First-principles data

formula, space group, theory, remark, bulk over shear modulus, longitudinal sound speed [km/s], transverse sound speed [km/s], mean sound speed [km/s], Debye temperature [K], minimum lattice thermal conductivity [W/(m K)]
BaSc2O4, "Cmcm, #63", r²SCAN, -, 1.98, 6.86, 3.77, 4.20, 526, 1.4
SrNiCuAl5, "Imm2, #44", r²SCAN, "metallic, and in good metals electrons carry most of the heat", 1.31, 6.44, 3.96, 4.37, 500, 1.2
LaPdCu2Ga2, "Cmmm, #65", r²SCAN, "metallic, and in good metals electrons carry most of the heat", 2.62, 4.46, 2.24, 2.51, 289, 0.74
Mg2CoTa2O8, "C2/c, #15", r2SCAN+U, -, 2.23, 6.03, 3.19, 3.57, 476, 1.4
RhSbS, P213, r²SCAN, -, 1.61, 5.60, 3.26, 3.62, 406, 0.96
Zr8Zn, I4/mmm, r²SCAN, "metallic, and in good metals electrons carry most of the heat", 2.89, 4.48, 2.18, 2.45, 259, 0.62
BaIn2Si3O10, "P2_1/m, #11", r²SCAN, -, 2.25, 6.21, 3.28, 3.67, 467, 1.3
YZn4, I4/mmm, r²SCAN, "metallic, and in good metals electrons carry most of the heat", 2.55, 4.45, 2.26, 2.53, 289, 0.73